DFT results

r2SCAN+rVV10 gives the reaction AlCH3(g) + NH2* → NH(AlH(CH3))* (insertion in a surface bond) at a surface Al atom on (0001) surface of AlN, hydrogen-terminated away from the reaction site (θ_H = 0.75 ML, neighbouring Al site occupied by H, cell area 1.00 nm²) (remark: not checked against measurements; the surface rearranged as it relaxed) a reaction energy ΔE, separated reactants → product of -3.69 eV.
HSE06 on r2SCAN geometries gives a Ga atom (bonded to 4 O; to 5 O without the defect; 2.11 Å from the defect) at an O vacancy (charge 0; the missing O was bonded to 3 Ga; nearest metals Ga at 1.6 Å, Ga at 2.0 Å, Ga at 2.1 Å, In at 3.3 Å and Ga at 3.4 Å) in amorphous In-Ga oxide (In:Ga = 1:2) (remark: such values missed their lab check; a learned potential made the glass; includes a lasting rearrangement of the glass) a gallium-71 quadrupolar coupling C_Q of -24.4 MHz.
RPBE//r2SCAN+rVV10 predicts that the clean GaAs(110) surface after uptake of 4.4 H atoms/nm² (1.35 nm² slab cell) (remark: r2SCAN+rVV10 missed its lab check on level shifts) has a vacuum potential energy step change from the unmodified surface, relative to the deep-slab potential of -0.09 eV.
RPBE//rev-vdW-DF2 predicts that the reaction Si3H8* → SiH3SiH2SiH2* + H* on Si-terminated IrSi(011) (axes b < a < c) precovered with 4.4 PF3 per nm² (slab cell with a surface area of 1.57 nm²) (remark: it binds differently on the clean surface; the clean surface's value is doubtful) has a transition-state destabilisation relative to the clean surface, both energies referenced to the gas (positive = less stable) of 1.77 eV.
r2SCAN+rVV10//rev-vdW-DF2 predicts that *CH2CCH → *CHCCH + *H on the Al/Ru-terminated RuAl(110) facet (remark: the same calculation in rev-vdW-DF2 missed its lab check; the slab's lower magnetic state isn't used) has an ETS − EIS, with the adsorbed reactant as initial state of 0.68 eV.
harmonic transition-state theory on RPBE//rev-vdW-DF2 predicts that the reaction Si3H8* → SiH3SiH2SiH2* + H* on Si-terminated MnP-type RhSi(011) (axes b < a < c) precovered with 4.4 CH2CHCH2 per nm² (slab cell with a surface area of 1.58 nm²) (remark: the layer rearranges into a higher form than its reference, and a lower one may exist; the reactant is unbound in this method, so this means little) has a log10(kf/s⁻¹) at 200 °C of -11.5, a log10(kf/s⁻¹) at 300 °C of -7.4 and a log10(kf/s⁻¹) at 400 °C of -4.6.
HSE06 hybrid DFT gives Ba on Hf's site next to N on O's site in monoclinic HfO2 (space group P21/c) (charge +2, spin 1/2, on the O site with 3 Hf at a mean 2.08 Å, about C1 symmetry, nucleus: O with 3 Hf at 2.06 to 2.10 Å, 2.53 Å from the atom with the most spin) a principal component of A(¹⁷O) with the smallest absolute value of -1.66 MHz, an intermediate-magnitude principal value of the ¹⁷O hyperfine tensor of -1.89 MHz, an oxygen-17 hyperfine interaction tensor eigenvalue farthest from zero of -14.9 MHz and a core-polarization contribution to the ¹⁷O isotropic hyperfine coupling constant of 3.37 MHz.
B3LYP-D4/C-PCM predicts that the aqueous cleavage of the Si-C bond of SiF3-C(SiH3)3 (a cluster model of SiC or SiCO) by F⁻ (3 further explicit waters, etchant at 1 mol/L, associative path) (remark: this method missed its lab check; rough, as its top isn't a saddle) has a G(top) − G(bottom) at 25 °C for the two points that set the ωB97M-V barrier of 107.5 kJ/mol.